First-principles data

Task: estimate the MS1 result for Sc3HfN4 (space group Cmmm).
Answer: density of states within about 0.2 eV of the Fermi energy 0.139 states/eV per atom